Computed values

HfO2 at Δμ(O) = −4.5 eV with an atom missing from a fourfold-coordinated site adjacent to lanthanum was studied in r²SCAN (Freysoldt) (remark: Fermi level 2 eV below the conduction edge), where its formation energy equals 3.23 eV. LiAl3B2O8 (space group Pmc21, no. 26) was studied in r2SCAN, where its density equals 3.48 g/cm³ and its cohesive energy equals 6.34 eV/atom.